First-principles data

Task: estimate the DFT-r2SCAN result for ordered Mg1.5Zn0.5BiSbN4 in P1.
Answer: energy of mixing from Mg2BiSbN4 and Zn2BiSbN4 in the Pmn21 structure 1.259 meV/atom